First-principles data

Calculations on LuAu4 (I4/m) with DFT-r2SCAN yield a reflectance (450 nm) of 56 %, a reflectance (550 nm) of 61 %, a reflectance (633 nm) of 62 % and a reflectance (650 nm) of 62 %.

With DFT-r2SCAN, we obtain for Sc3Zn9Al2 (Immm) a mean Bader basin volume (Sc) of 12.2 Å³, a mean Bader basin volume (Zn) of 18.3 Å³ and a mean Bader basin volume (Al) of 12.8 Å³.

Calculations on Fe3Ge4 (C2/m) with DFT-r2SCAN yield a states at the Fermi level of 0.37 per eV per atom.

With DFT-r2SCAN, we obtain for YRh2B2C (I4/mmm) an electrons per atom (filled shells, C 2p) of 3.4 and a band centre from the Fermi level (filled shells, C 2p) of -4.30 eV.